First-principles data

Compound  Space group  System  Functional  Remark  Result
alpha-alumina  -  complex of substitutional zirconium on the aluminum site and a hydrogen interstitial, most favourable atomic arrangement for each defect charge  DFT-r2SCAN  the pair may not be bound; not checked against measurements  P_min (q = +2, E_F at VBM), lowest principal value of the elastic dipole tensor P_ij (P > 0 for expansion) 14.2 eV; second-largest principal value of the elastic dipole tensor P_ij at q = +2 with the Fermi level at the valence band edge (positive sign for expansion) 22.3 eV; elastic dipole tensor, max. principal value (q = +2, E_F at VBM, > 0 for expansion) 43.0 eV
α-quartz SiO2  P3221  Ga on Si's site next to interstitial Na, in its lowest form at each charge  DD-r2SCAN  the supercell may bias an open shell's anisotropy; not checked against measurements  P_min (q = +1, E_F at VBM), lowest principal value of the elastic dipole tensor P_ij (P > 0 for expansion) -1.4 eV; second-largest principal value of the elastic dipole tensor P_ij at q = +1 with the Fermi level at the valence band edge (positive sign for expansion) 5.0 eV; elastic dipole tensor, max. principal value (q = +1, E_F at VBM, > 0 for expansion) 10.3 eV
cubic boron arsenide  -  palladium interstitial, ground-state configuration along the migration path  DFT-r2SCAN  not checked against measurements  lowest principal value of the force dipole tensor at defect charge q = 0 (positive when it dilates the crystal) 13.7 eV; second-largest principal component of the elastic dipole tensor for charge state 0 (positive if the defect expands the lattice) 18.8 eV; P_1 in the 0 charge state (elastic dipole principal values ordered P_1 ≥ P_2 ≥ P_3, positive for dilatation of the crystal) 18.8 eV
monoclinic ZrO2  P21/c  La on Zr's site next to Nb on Zr's site, in its lowest form at each charge  DFT-r2SCAN  the supercell may bias an open shell's anisotropy; not checked against measurements  P_min (q = -1, E_F at VBM), lowest principal value of the elastic dipole tensor P_ij (P > 0 for expansion) 8.2 eV; second-largest principal value of the elastic dipole tensor P_ij at q = -1 with the Fermi level at the valence band edge (positive sign for expansion) 14.5 eV; elastic dipole tensor, max. principal value (q = -1, E_F at VBM, > 0 for expansion) 18.9 eV